transition-state theory on rev-vdW-DF2//r2SCAN+rVV10 run on hydroxylated α-cristobalite SiO2(101) with 4.9 single silanols per nm², reaction O-GaMe2* + NH3 → O-GaMe(NH2)* + CH4 (co-reactant's ligand exchange; following O-H* + GaMe3 → O-GaMe2* + CH4; the grafted Ga is bonded to one O and one OH of the surface), 1.63 nm² cell (remark: r2SCAN+rVV10 missed its lab check on barriers) finished: log10 of the rate constant of crossing the barrier in s⁻¹ (from the adsorbed state, 400 °C) = 2.8
transition-state theory on r2SCAN+rVV10 run on otherwise unpassivated Si(001)-(2×1), reaction SiH2* → SiH* + H* (decomposition of an adsorbed fragment; the group's H moves to a surface Si atom that is bonded to its site) bridging neighbouring atoms of two dimers in one row (Ge and Ge), 2.36 nm² cell (remark: this method missed its lab check on barriers; a state with two lone dangling bonds may have a lower, spin-polarized form) finished: log10 of the rate constant of crossing the barrier in s⁻¹ (400 °C) = 5.9, log10 of the rate constant of crossing the barrier in s⁻¹ (600 °C) = 7.5, log10 of the rate constant of crossing the barrier in s⁻¹ (800 °C) = 8.6, log10 of the rate constant of crossing the barrier in s⁻¹ (1000 °C) = 9.3
transition-state theory on rev-vdW-DF2//r2SCAN+rVV10 run on otherwise clean Si(001)-2×1 at ε∥ = +3.0%, reaction SiH2* → SiH* + H* (decomposition of an adsorbed fragment; the group's H moves to a surface Si atom that is two bonds from its site) bridging the two atoms of one dimer (Si and Si), 2.51 nm² cell (remark: r2SCAN+rVV10 missed its lab check on barriers; a bare dimer is flat rather than buckled in some state; on this stretched face a flat dimer may be lower; the path was followed in a higher electronic state) finished: log10 of the rate constant of crossing the barrier in s⁻¹ (400 °C) = 5.4, log10 of the rate constant of crossing the barrier in s⁻¹ (600 °C) = 7.2, log10 of the rate constant of crossing the barrier in s⁻¹ (800 °C) = 8.3, log10 of the rate constant of crossing the barrier in s⁻¹ (1000 °C) = 9.0